DFT results

With evGW0@PBEsol, we obtain for tetragonal Cu₂AlBSe₄ (I-4) (-3% uniaxial strain along [001]) a theoretical Eg of 2.28 eV.
Calculations on rhombohedral ordered SrS₀.₅Te₀.₅ (R3m) (on the lattice of Ba2STe) with HSE12s yield a theoretical minimum direct energy gap of 2.409 eV.
With r2SCAN, we obtain for monoclinic NbNiPt (C2/c) (+4.5% biaxial strain in the (001) plane) a mean density of states in a window of roughly ±0.2 eV centred on EF of 0.691 states/eV per atom, a strain energy of 70.60 meV per atom and a mean biaxial stress (tension positive) of 15.69 GPa.
With MVS, we obtain for trigonal GaAl₂PBi₂ (P3m1) a mean density of states in a window of roughly ±0.2 eV centred on EF of 0.040 states/eV per atom.